DFT (r2SCAN) gives CaCu5Si2 (Immm) a shear modulus μ of 45.0 GPa, a Young's modulus of 118 GPa, a Poisson's ratio σ of 0.31, a theoretical density of 5.85 g/cm^3, an inverse volume compressibility of 102 GPa and a universal anisotropy index A^U of 1.3. DFT (r2SCAN) gives the Mössbauer signal from 121Sb nuclei in TaNb2Sb (P42/mmc) a Sb isomer shift δ (vs. InSb) of 3.47 mm/s, a signed quadrupole coupling constant (QCC) of Sb of 0.77 mm/s, a Vzz at the Sb nucleus of -1.75 ×10²¹ V/m² and a η of the EFG at Sb of 0.74. r2SCAN+rVV10 predicts that C8H8Br2CdN2S2 (P-1) has a ratio of bulk to shear moduli (K/G) of 2.18, a longitudinal sound velocity vL of 2.96 km s⁻¹, a vt of 1.58 km s⁻¹, an average sound velocity of 1.76 km s⁻¹, a θ_Debye of 222 K and a minimum lattice thermal conductivity of 0.61 W m-1 K-1. DFT (r2SCAN) predicts that K4PbO4 (P-1) has an elastic constant C11 of 63.0 GPa, an elastic constant C12 of 26.0 GPa, an elastic constant C13 of 25.6 GPa, an elastic constant C22 of 56.9 GPa, an elastic constant C23 of 28.5 GPa and an elastic constant C33 of 49.2 GPa. DFT (r2SCAN) predicts that HfZrCSb (P-3m1) has a dNN(Hf–C) of 2.31 Å, a dNN(Zr–C) of 2.33 Å and a dNN(Hf–Sb) of 2.98 Å. DFT (r2SCAN) gives KCo2In9 (P6/mmm) a lightness (L*) of 83, a CIE 1976 a* coordinate of 1, a CIELAB b* (+ yellow, − blue) of -1 and a CIELAB chroma C* of 1. DFT (r2SCAN) gives Sr2TbInS5 (Cmc21) an energy spacing of the two uppermost valence bands of 0.03 eV. DFT (r2SCAN) gives La5Cu2Zn5 (C2/m) a La-5d N(EF) per eV per La atom of 1.45, a La-4f N(EF) per eV per La atom of 0.16, a Cu-3d N(EF) per eV per Cu atom of 0.10 and a Zn-3d N(EF) per eV per Zn atom of 0.012. DFT (r2SCAN) predicts that Rh4Cu5 (I4/mmm) has a real permittivity ε′ at 633 nm of -16 and an imaginary part of the dielectric constant at a wavelength of 633 nm of 26. DFT (r2SCAN) gives BaMg2PdZn (P4/mmm) a g(EF) of 0.52 per eV per atom. r2SCAN+U+rVV10 predicts that K2WCl4F2 (C2/m) has a conduction-band effective mass of 23.00 mₑ. DFT (r2SCAN) predicts that Sr2Rh2Sn (C2/c) has a σ_abs/V for a small spherical nanoparticle in water at λ = 400–700 nm of 21 μm²/μm³ and a σ_abs/V for a small spherical nanoparticle in water at λ = 700–1350 nm of 5.1 μm²/μm³. DFT (r2SCAN) gives Ni14RhGa (Amm2) a g(EF) of 1.13 per eV per atom. r2SCAN+U gives Sc2V2O7 (C2/m) a Vzz at the Sc nucleus of -2.13 ×10²¹ V/m², a η of the EFG at Sc of 0.85, a Sc NQCC (absolute value) of 11.3 MHz, a Sc NQR frequency ν_NQR (highest line) of 2.24 MHz, a Vzz at the V nucleus of -5.31 ×10²¹ V/m² and a η of the EFG at V of 0.13. DFT (r2SCAN) predicts that Ca2Au5Sn (I4mm) has an average volume per atom of 22.6 Å3/atom. DFT (r2SCAN) gives Ni2RhAu (P4/mmm) a σ_abs/V for a small spherical nanoparticle in water at λ = 400–700 nm of 15 μm²/μm³ and a σ_abs/V for a small spherical nanoparticle in water at λ = 700–1350 nm of 2.8 μm²/μm³.